DFT results

r2SCAN predicts that orthorhombic AuMg6 (Cmcm) has a net magnetic moment μ of 0.0 Bohr magnetons per atom.
r2SCAN+rVV10 gives Li2ZnSnTe4 (I-42m) a modulus of elasticity in shear of 13 GPa and an elastic modulus of 34 GPa.
r2SCAN gives Sr6Mg23 (Fm-3m) a B_0 of 30 GPa.
PBE0 gives Sr2Hf3O8 (C2/m) a calculated minimum direct energy gap of 6.90 eV, a calculated E_g (with SOC) of 6.70 eV, a calculated density of 7.05 g/cc and an energy above the convex hull of competing phases of 48 meV per atom.
r2SCAN gives Fe2Ga3Si (Fd-3m) a modulus of elasticity in shear of 60 GPa and an elastic modulus of 153 GPa.
r2SCAN+rVV10 gives BiSiTe3 (P-31m) (remark: without LO-TO splitting) a highest optical phonon frequency at Γ of 496 cm⁻¹.
HSE06 predicts that tetragonal In2MgTe4 (I-4) has a calculated energy band gap of 2.0 eV.
r2SCAN+rVV10 predicts that Cd4TeS3 (R3m) has a r2SCAN Boltzmann-transport lattice thermal conductivity κ_l along the best-conducting direction at 300 K of 4.34 W/mK.
r2SCAN predicts that tetragonal Ga2GeTe (I-42d) has a maximum electromechanical coupling coefficient k_t² of 1.2 %, a maximum longitudinal piezoelectric strain coefficient of 5.2 pC/N, a largest e_33 over all crystal orientations of 0.43 C/m2, a maximum e31,f of 0.40 C/m2, a maximum longitudinal piezoelectric voltage coefficient of 34.7 mV m/N and a (e31,f²/ε)_max of 1.2 GPa.
r2SCAN predicts that monoclinic Nb7Ta3 (C2/m) has a B_0 of 184 GPa.
r2SCAN gives hexagonal Ni3Si2Y (P6/mmm) an E_form of -0.7 eV per atom.
r2SCAN predicts that rhombohedral NiO3Sn (R-3) has a calculated density of 6.75 g/cc, an energy above the convex hull of competing phases of 62 meV per atom and a cohesive energy E_c of 4.81 eV per atom.
r2SCANh predicts that rhombohedral GaNaO2 (R-3m) has a low-frequency dielectric constant of 10.
HSE06 gives tetragonal As4BeGe2Zn (I-42m) a calculated minimum direct energy gap of 0.77 eV.
HSE06 predicts that monoclinic O9Ta3Y (P21/m) (temperature: 300) has a lattice thermal cond. κ_latt ∥ c (T = 300 K, HSE06, Boltzmann eq.) of 4.25 W/mK.
r2SCAN, from the optical spectrum predicts that cubic GaN4Nb3 (Pm-3m) has a plasma frequency of the Drude term of 7.26 eV.
AMSET without the carriers' screening of phonons (r2SCAN's bands fitted to HSE06's, with spin-orbit coupling) predicts that NaP (P212121) has an AMSET-calculated hole mobility μ_h at 600 K of 5 cm²/Vs, an AMSET power factor S²σ at optimal hole doping at 600 K of 3.1 μW/(cm K²), an AMSET thermopower at 600 K for 10¹⁹ cm⁻³ hole doping of 406 μV K⁻¹, a figure of merit zT at 600 K and optimal hole doping, using an assumed value of κ_l of 0.17, a hole mobility μ_h at 600 K along the second-highest-mobility axis (AMSET) of 5 cm²/Vs and a polar optical phonon scattering rate of holes in the pure crystal at 600 K of 366.3 per ps.
r2SCAN predicts that a (110)-oriented orthorhombic Ba2H2O surface (Ibam) has a specific surface energy of 0.3 J m-2.
r2SCAN+U, at 300 K with vibrations gives triclinic CuO8W2Zn (P1) a V(300 K) from r2SCAN+U including phonons of 11.16 Å³/atom.
HSE06, on the structure from r2SCAN gives Ca2FeNbO6 (P21/c) an electronic part of the relative permittivity (ε_el) of 4.75.
r2SCAN+rVV10 predicts that tetragonal CdKSb (P4/nmm) has a calculated density of 4.82 g/cc, an energy above the convex hull of competing phases of 6 meV per atom and a cohesive energy E_c of 2.20 eV per atom.
HSEsol predicts that tetragonal AgAlMg2Te4 (I-42m) (remark: without LO-TO splitting) has a highest optical phonon frequency at Γ of 316 cm⁻¹.
r2SCAN gives a (11-1)-oriented monoclinic La4O9Sr3 surface (Cc) a specific surface energy of 0.9 J m-2.
r2SCAN predicts that rhombohedral AsLiO3 (R3c) has an E_form of -1.6 eV per atom.